| formula | symmetry | system | functional | result |
|---|---|---|---|---|
| As2 Ni2 U1 | P4/nmm | (100) facet, 8.3 Å film | PBEsol | WF 4.24 eV |
| Ba4 La1 O5 | I4 | fluorine on the oxygen site (F(O)) (next to 5 Ba and 1 La), 1 in 15 | vdW-DF3-opt2 | mean density of states in a window of roughly ±0.4 eV centred on E_F 0.247 states/eV per atom |
| Br1 Cs2 N3 | P4/mbm | - | M06-SX | computed VBM–CBM gap 5.31 eV |
| Ag2 La1 Zn2 | I4/mmm | (100) facet, 8.5 Å film | HSE06 | WF 3.43 eV |